AlGaAs$_2$ (Cm), neutral As on the Ga site (AsGa), supercell of 40 atoms by optB86b-vdW => density of states within about 0.4 eV of the Fermi level 0.372 states/eV per atom
V$_9$Ti$_4$ (R$\bar{3}$m), neutral vanadium vacancy defect (Va$_\text{V}$) (14-fold site), supercell of 52 atoms by r2SCAN => density of states within about 0.4 eV of the Fermi level 1.421 states/eV per atom
PtRh$_2$Mg (P4/mmm), Pb substituting for Mg (PbMg), 1/8 substitution by PBEsol => density of states within about 0.4 eV of the Fermi level 0.916 states/eV per atom
Ga$_9$Hf$_2$Sc (P4/mmm), neutral interstitial Sc (Sc$_\text{i}$), supercell of 48 atoms by r2SCAN+D3(BJ)-ATM => density of states within about 0.4 eV of the Fermi level 0.335 states/eV per atom